Computed values

- La3Ni3Zn (space group Cmcm): GGA-PBEsol magnetic moment per atom 0.00 μB per atom
- Hf6BeBi2 (space group P-62m): r²SCAN magnetic moment per atom 0.00 μB per atom
- K2SnTe3 (space group P-1): r2SCAN+rVV10 magnetic moment per atom 0.00 μB per atom
- ZnReB4C16N16 (space group P-3m1): r2SCAN+rVV10 (remark: the magnetic order is undecided) magnetic moment per atom 0.03 μB per atom